1. W4S5Se3 (Pm), +1% biaxial strain in the (001) plane: HSE06@PBE computed band gap 1.16 eV